the RPA on the spins' coupling (on r²SCAN+U's orbitals) gives VBaOF₄ (space group Fdd2, #43) (remark: too small to rank the orders) a FM stabilisation energy in the random-phase approximation (RPA) of 0.0 meV per magnetic atom. the RPA on the spins' coupling (on r²SCAN+U's orbitals) predicts that CrGaTeO₆ (space group P4₂nm, #102) (remark: too small to rank the orders) has a FM stabilisation energy in the random-phase approximation (RPA) of -1 meV per magnetic atom.